Computed values

At the WC level, ZnCdSn2Sb4 (I-4) shows a V/N of 33.4 A^3/atom.

At the PBEsol level, SrCuNiP2 (I-4m2) shows a V/N of 15.3 A^3/atom.

According to TM, RuGa2 (Fddd) (remark: doubtful: the cell isn't fully relaxed) has a V/N of 13.9 A^3/atom.

At the r²SCAN level, Pd5Sn (Cmmm) shows a V/N of 15.6 A^3/atom.